Calculated properties

DFT-PBEsol run on GaAl4Sb2As3 (I-4m2) finished: V/N = 25.2 A^3/atom
DFT (LDA) run on Ir2AlGa (Fm-3m) finished: V/N = 13.4 A^3/atom